crystal, system, theory, remark, result
substitutional Mg on the Ti site in amorphous Ti42Si8N50, site average, r²SCAN, a learned potential made the glass, Bader partial charge of magnesium 1.70 e; atoms-in-molecules (AIM) volume of Mg 5.0 Å^3; on-site magnetic moment of Mg 0.0 μB; first-neighbour distance of the Mg atom 2.03 angstrom
a shorted capacitor of wurtzite AlN (0001) between Cu(110) electrodes, "8 cation planes thick, fcc Cu strained to fit the film, abrupt single-domain model", RPBE on r2SCAN+rVV10 geometries, the same calculation in HSE06 missed its lab check, electron Schottky barrier height with polarization pointing away from the interface 3.29 eV; electron barrier Φe at the interface with positive bound polarization charge 2.18 eV; φBp at the interface where P points from the electrode into the film 1.02 eV; hole barrier height for polarization directed toward the interface 2.12 eV